First-principles data

Task: estimate the MACE-MPA-0 (machine-learned potential) result for Co₂Zn₂SnSi in Amm2, no. 38.
Answer: VRH shear modulus G 54.97 GPa, polycrystalline Young's modulus (Hill) 143.1 GPa, Voigt-Reuss-Hill Poisson ratio ν_VRH 0.301, isotropic aggregate VP 5.218 km/s, shear sound speed (polycrystalline) 2.783 km/s and θD from elastic constants 371.9 K